First-principles data

Calculations on Cr₂Co₃Ir₃ in Amm2 with DFT-r2SCAN yield a Js of 0.16 T and a spin polarisation at the Fermi level of -19 %.